formula & space group & method & result & lab value \\
\hline
Eu$_4$BiI$_5$ & No. 12 & r²SCAN+rVV10 shifted to the HSE06 gap & refractive index at long wavelengths 2.29; electronic permittivity 5.24; refractive index at 589 nm 2.41; birefringence at long wavelengths 0.163; birefringence at 589 nm 0.248; onset of direct absorption at 1 per μm 1.54 eV & - \\
Cs$_5$SbS$_4$F$_2$ & No. 38 & r²SCAN+rVV10 shifted to the HSE06 gap & refractive index at long wavelengths 1.78; electronic permittivity 3.17; refractive index at 589 nm 1.83; birefringence at long wavelengths 0.022; birefringence at 589 nm 0.025; Abbe number 21 & - \\
NdGdH$_2$Cl$_4$ & No. 187 & r²SCAN+rVV10 shifted to the HSE06 gap & refractive index at long wavelengths 1.91; electronic permittivity 3.64; refractive index at 589 nm 1.94; birefringence at long wavelengths 0.121; birefringence at 589 nm 0.133; Abbe number 38 & - \\
Li$_3$CrU$_2$S$_6$ & No. 2 & r²SCAN shifted to the HSE06 gap & refractive index at long wavelengths 3.23; electronic permittivity 10.5; refractive index at 589 nm 2.14; birefringence at long wavelengths 1.398; birefringence at 589 nm 0.829; onset of direct absorption at 1 per μm 0.91 eV & - \\
TlNi$_2$S$_3$ & No. 166 & r²SCAN shifted to the HSE06 gap & refractive index at long wavelengths 3.65; electronic permittivity 13.3; refractive index at 589 nm 4.36; birefringence at long wavelengths 0.518; birefringence at 589 nm 0.090; onset of direct absorption at 1 per μm 1.35 eV & - \\
RbHI & No. 12 & r²SCAN+rVV10 shifted to the HSE06 gap & refractive index at long wavelengths 1.63; electronic permittivity 2.65; refractive index at 589 nm 1.66; birefringence at long wavelengths 0.032; birefringence at 589 nm 0.034; Abbe number 28 & - \\
K$_2$S$_3$ & No. 36 & r²SCAN+rVV10 shifted to the HSE06 gap & refractive index at long wavelengths 2.01; electronic permittivity 4.05; refractive index at 589 nm 2.12; birefringence at long wavelengths 0.398; birefringence at 589 nm 0.490; onset of direct absorption at 1 per μm 2.52 eV & - \\
perovskite CaTcO$_3$ & - & r²SCAN shifted to the HSE06 gap & refractive index at long wavelengths 2.49; electronic permittivity 6.18; refractive index at 589 nm 2.70; birefringence at long wavelengths 0.046; birefringence at 589 nm 0.067; onset of direct absorption at 1 per μm 2.78 eV & - \\
NbAsO$_4$ & No. 2 & r²SCAN+rVV10 shifted to the HSE06 gap & refractive index at long wavelengths 2.17; electronic permittivity 4.69; refractive index at 589 nm 2.24; birefringence at long wavelengths 0.271; birefringence at 589 nm 0.304; Abbe number 21 & - \\
C10H20Cl3NbO2 & P-1 & r²SCAN+rVV10 shifted to the HSE06 gap & refractive index at long wavelengths 1.74; electronic permittivity 3.03; refractive index at 589 nm 1.77; birefringence at long wavelengths 0.063; birefringence at 589 nm 0.070; Abbe number 31 & - \\
CaPbSn$_2$Cl$_8$ & No. 2 & r²SCAN shifted to the HSE06 gap with spin–orbit coupling & refractive index at long wavelengths 2.01; electronic permittivity 4.04; refractive index at 589 nm 2.09; birefringence at long wavelengths 0.072; birefringence at 589 nm 0.082; Abbe number 16 & - \\
CsCl-type CsI & No. 221 & r²SCAN+rVV10 shifted to the HSE06 gap & refractive index at long wavelengths 1.84; electronic permittivity 3.37; refractive index at 589 nm 1.88; Abbe number 27; onset of direct absorption at 1 per μm 5.06 eV; calculated onset above band gap 0.09 eV & refractive index 1.7876 (CsCl structure, at 589 nm, 298 K), electronic permittivity 3 (mid-infrared, as embedding medium) \\
C2H5Cl3O & Pca21 & r²SCAN+rVV10 shifted to the HSE06 gap & refractive index at long wavelengths 1.60; electronic permittivity 2.55; refractive index at 589 nm 1.61; birefringence at long wavelengths 0.050; birefringence at 589 nm 0.054; Abbe number 58 & - \\
C$_{16}$H$_{13}$ClO$_3$S & No. 2 & r²SCAN+rVV10 shifted to the HSE06 gap & refractive index at long wavelengths 1.80; electronic permittivity 3.22; refractive index at 589 nm 1.85; birefringence at long wavelengths 0.281; birefringence at 589 nm 0.322; Abbe number 20 & - \\
empressite (AgTe) & - & r²SCAN+rVV10 shifted to the HSE06 gap & refractive index at long wavelengths 4.27; electronic permittivity 18.2; refractive index at 589 nm 4.14; birefringence at long wavelengths 1.260; birefringence at 589 nm 0.336; onset of direct absorption at 1 per μm 0.95 eV & - \\
RbDy$_2$Cl$_7$ & No. 62 & r²SCAN+rVV10 shifted to the HSE06 gap & refractive index at long wavelengths 1.77; electronic permittivity 3.12; refractive index at 589 nm 1.79; birefringence at long wavelengths 0.034; birefringence at 589 nm 0.037; Abbe number 42 & - \\
C$_{10}$H$_{15}$Cl$_2$CrO & No. 2 & r²SCAN+rVV10 shifted to the HSE06 gap & refractive index at long wavelengths 1.80; electronic permittivity 3.22; refractive index at 589 nm 1.85; birefringence at long wavelengths 0.066; birefringence at 589 nm 0.093; onset of direct absorption at 1 per μm 2.69 eV & - \\
RbBi3O4Br2 & Amm2 & r²SCAN shifted to the HSE06 gap with spin–orbit coupling & refractive index at long wavelengths 2.21; electronic permittivity 4.89; refractive index at 589 nm 2.33; birefringence at long wavelengths 0.187; birefringence at 589 nm 0.227; Abbe number 13 & - \\
Cs3Sb2I9 & P-3m1 & r²SCAN+rVV10 shifted to the HSE06 gap & refractive index at long wavelengths 2.47; electronic permittivity 6.12; refractive index at 589 nm 3.24; birefringence at long wavelengths 0.012; birefringence at 589 nm 0.080; onset of direct absorption at 1 per μm 1.93 eV & - \\
Pb$_6$MoO$_6$(BO$_3$)$_2$ & No. 63 & r²SCAN+rVV10 shifted to the HSE06 gap & refractive index at long wavelengths 2.18; electronic permittivity 4.75; refractive index at 589 nm 2.27; birefringence at long wavelengths 0.020; birefringence at 589 nm 0.025; Abbe number 18 & - \\
Sr$_2$HfS$_4$ & No. 55 & r²SCAN+rVV10 shifted to the HSE06 gap & refractive index at long wavelengths 2.36; electronic permittivity 5.55; refractive index at 589 nm 2.50; birefringence at long wavelengths 0.089; birefringence at 589 nm 0.142; onset of direct absorption at 1 per μm 2.86 eV & - \\
La$_3$BiO$_4$Cl$_4$ & No. 38 & r²SCAN shifted to the HSE06 gap & refractive index at long wavelengths 2.06; electronic permittivity 4.23; refractive index at 589 nm 2.10; birefringence at long wavelengths 0.057; birefringence at 589 nm 0.060; Abbe number 33 & - \\
RbPt$_2$Se$_3$ & No. 166 & r²SCAN+rVV10 shifted to the HSE06 gap & refractive index at long wavelengths 2.95; electronic permittivity 8.70; refractive index at 589 nm 3.89; birefringence at long wavelengths 0.653; birefringence at 589 nm 1.734; onset of direct absorption at 1 per μm 1.74 eV & - \\
LiSrGdSe$_3$ & No. 12 & r²SCAN+rVV10 shifted to the HSE06 gap & refractive index at long wavelengths 2.41; electronic permittivity 5.79; refractive index at 589 nm 2.58; birefringence at long wavelengths 0.058; birefringence at 589 nm 0.080; onset of direct absorption at 1 per μm 2.59 eV & - \\